DFT results

ordered Mg$_{0.25}$Zn$_{0.75}$O (#38) (-0.8% strain applied along the [010] axis) was studied in r2SCAN, where its a-axis lattice constant equals 3.226 angstrom, its b lattice parameter equals 6.401 angstrom, its c lattice constant equals 9.153 angstrom, its ρ equals 4.997 g/cm³, its mean nearest-neighbour distance equals 1.966 angstrom and its minimum first-shell coordination distance d$_{min}$ of O equals 1.957 angstrom.

Bi7AsSe4 (P3m1) was studied in GFN1-xTB (tight binding), where its mean atomic volume equals 27.3 Å^3/atom.